First-principles data

1. Co4AgAl5 [P4/mmm]: LDA N(E) within ~0.2 eV of E_F 0.524 states/eV per atom, highest spin magnetic moment among all atomic sites 0.000 Bohr magnetons
2. W₂TaBC [Pmc2₁, #26]: MN12-L N(E) within ~0.2 eV of E_F 0.452 states/eV per atom
3. Ru₅NiMoTi [Pmm2, #25]: TPSS N(E) within ~0.2 eV of E_F 0.884 states/eV per atom
4. cadmium tin arsenide (CdSnAs₂) [Cm, #8]: PBEsol+D3(BJ) N(E) within ~0.2 eV of E_F 0.194 states/eV per atom, ⟨v_F⟩ 3.640 10⁵ m/s